BeP2O6 (I41/a) | r2SCAN+rVV10 | theoretical smallest direct band-gap energy E_g,dir 6.72 eV